First-principles data

Crystal & Symmetry & System & Functional & Remark & max. displacement of host atoms [Å] \\
\hline
SnGe₆STe₆ & Cm & neutral interstitial O atom (Oᵢ), periodic cell with 42 atoms & r2SCAN & - & 0.991 \\
lambda-manganese dioxide & - & neutral interstitial F atom (Fᵢ), periodic cell with 24 atoms & r2SCAN & not the ground state & 0.262 \\